Calculated properties

r2SCAN predicts that a sheet of Ta2CrS5Se (space group Cm) (2 layers) has a density of states within about 0.2 eV of the Fermi energy of 0.362 states/eV per atom, a degree of spin polarisation around EF of -100 % and a largest local spin magnetic moment μ_spin of 2.265 Bohr magnetons.